ScWMoB₆ (space group Pbam); r2SCAN meta-GGA; bulk modulus K: 265 GPa